{"compound": "HgPbSSe4Sn4Te", "space_group": "Cmmm, no. 65", "method": "PET-MAD-S 1.6 (machine-learned potential)", "remark": "doubtful: the cell and its end members may not have kept one structure", "energy of mixing from Pb2Sn4TeSSe4 and Hg2Sn4TeSSe4 in the Cmmm structure [meV/atom]": -1.498}